Simulation summary

Measurements on LaH3 (Fm-3m) find a bulk modulus of 90 GPa. When LaH3 [Fm-3m] is calculated with DFT (r2SCAN), the slope of ω(P) for the highest-energy phonon is 11.9 cm-1/GPa, the mode Grüneisen parameter of the highest-frequency phonon is 1.00, the minimum mode Grüneisen parameter γ<sub>min</sub> (ω ≥ 50 cm-1) is 1.0 and the bulk modulus is 81 GPa.

When Ta<sub>10</sub>Ga<sub>6</sub>N [P-31m] is calculated with DFT (r2SCAN), the slope of ω(P) for the highest-energy phonon is 3.4 cm-1/GPa, the mode Grüneisen parameter of the highest-frequency phonon is 1.46, the minimum mode Grüneisen parameter γ<sub>min</sub> (ω ≥ 50 cm-1) is 1.46 and the bulk modulus is 208 GPa.

When fresnoite-type Rb<sub>2</sub>V<sub>3</sub>O<sub>8</sub> is calculated with r2SCAN+U, the slope of ω(P) for the highest-energy phonon is -1.7 cm-1/GPa, the mode Grüneisen parameter of the highest-frequency phonon is -0.05, the minimum mode Grüneisen parameter γ<sub>min</sub> (ω ≥ 50 cm-1) is -0.2 and the bulk modulus is 31 GPa.

We ran r2SCAN+rVV10 on P<sub>2</sub>TeO<sub>7</sub> [P-1] and found that its slope of ω(P) for the highest-energy phonon is 1.1 cm-1/GPa, its mode Grüneisen parameter of the highest-frequency phonon is 0.03, its minimum mode Grüneisen parameter γ<sub>min</sub> (ω ≥ 50 cm-1) is -0.12 and its bulk modulus is 32 GPa.

We ran DFT (r2SCAN) on Sr<sub>3</sub>Ir<sub>4</sub>Sn<sub>4</sub> [I-43m] and found that its slope of ω(P) for the highest-energy phonon is 5.7 cm-1/GPa, its mode Grüneisen parameter of the highest-frequency phonon is 2.50, its minimum mode Grüneisen parameter γ<sub>min</sub> (ω ≥ 50 cm-1) is -0.4 and its bulk modulus is 103 GPa.

When sodalite-type Mg<sub>4</sub>P<sub>6</sub>N<sub>12</sub>S is calculated with DFT (r2SCAN), the slope of ω(P) for the highest-energy phonon is 5.7 cm-1/GPa, the mode Grüneisen parameter of the highest-frequency phonon is 0.74, the minimum mode Grüneisen parameter γ<sub>min</sub> (ω ≥ 50 cm-1) is -0.86 and the bulk modulus is 153 GPa.

We ran DFT (r2SCAN) on hexagonal V<sub>2</sub>N and found that its slope of ω(P) for the highest-energy phonon is 3.8 cm-1/GPa, its mode Grüneisen parameter of the highest-frequency phonon is 1.61, its minimum mode Grüneisen parameter γ<sub>min</sub> (ω ≥ 50 cm-1) is 0.75 and its bulk modulus is 287 GPa.

We ran DFT (r2SCAN) on Cu3Au-type PtCu<sub>3</sub> and found that its slope of ω(P) for the highest-energy phonon is 3.1 cm-1/GPa, its mode Grüneisen parameter of the highest-frequency phonon is 2.50, its minimum mode Grüneisen parameter γ<sub>min</sub> (ω ≥ 50 cm-1) is 1.9 and its bulk modulus is 190 GPa.